We ran r2SCAN+rVV10 on the (110) surface plane of ZrCu2Zn [Fm-3m, No. 225] and found that its surface formation energy is 2.07 J/m².
When the (10-17) surface of Ba2AgO2Cl [R-3m] is calculated with r2SCAN+rVV10, the surface formation energy is 0.58 J/m².
We ran r2SCAN+rVV10 on the (10-11) surface plane of BaGaGeH [P3m1, No. 156] (remark: may be polar) and found that its surface formation energy is 0.89 J/m².
We ran r2SCAN+rVV10 on the (101) surface of LaOs2B2 [Fddd] and found that its surface formation energy is 2.24 J/m².
We ran r2SCAN+rVV10 on the (10-14) surface plane of Ba2CuO2I [R-3m, No. 166] and found that its surface formation energy is 0.45 J/m².
We ran r²SCAN on the (321) surface plane of Si31Bi [I-43m, No. 217] and found that its surface formation energy is 1.48 J/m².
We ran r2SCAN+rVV10 on the (111) surface plane of Zn3Al [I4/mmm, No. 139] and found that its surface formation energy is 0.89 J/m².
When the (301) surface of ScAu4 [I4/m] is calculated with r²SCAN, the surface formation energy is 1.29 J/m².